Computed values

We ran MACE-MPA-0 (machine-learned potential) on ordered Cs₀.₅Rb₀.₅H (space group R3̄m, no. 166) and found that its Voigt–Reuss–Hill shear modulus is 8.92 GPa, its isotropic Young's modulus in the Voigt–Reuss–Hill (VRH) scheme is 22.39 GPa, its C11 is 25.94 GPa, its C12 is 9.09 GPa, its C13 is 10.26 GPa and its C33 is 26.34 GPa.
We ran DFT-PBE on the (10-10) surface of TiMoN2 (space group P-3m1) (9.8 Å film) (remark: doubtful: it includes the strain energy of another functional's geometry) and found that its surface energy σ is 1.90 J m-2.
We ran DFT-PBE on a (001)-oriented film of CoP (about 11 Å thick, with As for the outermost P) and found that its density of electronic states g(E) within roughly 0.2 eV on either side of the Fermi level is 0.455 states/eV per atom.
When the point defect Pb(Al) (12-fold site) in IrCuAl₂ (space group Cmme, no. 67) (1 in 16) is calculated with DFT-PBE, the density of electronic states g(E) within roughly 0.4 eV on either side of the Fermi level is 0.150 states/eV per atom.